crystal, symmetry, system, method, conduction-band effective mass [m₀]
AgSbTi2O6, R3, -0.75% biaxial strain in the (0001) plane, DFT (PBE), 1.28